- hydroxylated monoclinic-phase HfO2 (001), bridging OH density 7.6 per nm², ordered monolayer of the silanetriol C8H20O3Si (O-H* + R-Si(OH)3 → O-Si(OH)2R* + H2O, R = octyl), grafting density 3.79 molecules/nm², 1 per simulation cell: rev-vdW-DF2 (remark: the silanes aren't cross-linked) N_gauche in the tails 0 per cell, mean count of surface attachment bonds 2 per molecule, adsorbate silicon to surface oxygen bond length 1.65 Å, adsorbate oxygen to surface hafnium bond length 2.39 Å
- 4H-SiC (P63mc), P on C's site next to interstitial C, on the quasi-cubic site of C, net spin 1 μB at charge +2 and 0 μB at charge +1, in a metastable form at charge +1: DFT-HSE06 (remark: the pair isn't bound at some charges) mass-weighted lattice relaxation ΔQ between the +2 and +1 charge states 1.51 amu^½ Å, ΔR_max between charge states +2 and +1 0.33 Å
- bare W(110), surface W atom (bonded to H and 10 W, and to O of the adsorbate; 0.1 Å above the adsorbate-free surface's top heavy atom) beside the adsorbed product of the step H2O → OH* + H* (H2O dissociates at a bond to H), coverage 0.88 per nm²: PBEsol ΔSCF on r2SCAN+rVV10 geometries (remark: its lab check passed, but had no case like this; the product may have lower forms) W 4f7/2 binding energy (referenced to the Fermi level, calibrated to one measured line) 31.41 eV, W 4f7/2 relative binding energy (substrate line set to zero) 0.02 eV
- SiClCH3* → CH3* + SiCl* on the Ni/Si-terminated NiSi(010) surface (b < a < c): rev-vdW-DF2 (remark: this method missed its lab check) activation barrier relative to the adsorbed reactant 0.74 eV